{"formula": "amorphous 2:3:1 indium-gallium-zinc oxide", "case": "O atom (neighbours Ga at 1.92 Å (which has 4 O), Ga at 1.99 Å (5 O), In at 2.29 Å (5 O), In at 2.49 Å (5 O); 2.53 Å from the defect) at an O vacancy (charge +2; the missing O was bonded to 2 In and 2 Ga; nearest metals Ga at 2.1 Å, In at 2.3 Å, Ga at 2.4 Å, In at 2.7 Å and Ga at 3.3 Å)", "xc": "DFT (r2SCAN)", "remark": "not checked against measurements; a learned potential made the glass; without the cell's charged background, about 0.2 eV higher per unit of positive charge; with the core hole its sign may differ", "ΔE_B(O 1s, initial state) with respect to the pristine-film O average [eV]": 1.02, "initial-state chemical shift of the O 1s XPS binding energy from the same atom's defect-free value [eV]": 0.72}